## GeBiSb$_3$Te$_7$ [P3m1, no. 156]
rev-vdW-DF2 results
theoretical energy gap between occupied and unoccupied states: 0.172 eV
theoretical width of the largest electronic gap close to E$_F$: 0.212 eV

## MnFeNi (11-20) surface [P3m1, no. 156], 6.1 Å slab
DFT-PBEsol results
remark: doubtful
WF: 4.54 eV

## bismuth(III) selenide (100) surface [Pnma, no. 62], 11.7 Å slab
HSE06@PBE results
IP: 5.58 eV

## Rb$_5$CuSe$_3$ [P31m, no. 157], Sb on the Se site (SbSe), 1 out of 9
DFT-r2SCAN results
net magnetic moment of the simulation cell (spin only): 1 Bohr magnetons
maximum atom-resolved spin moment: 0.172 Bohr magnetons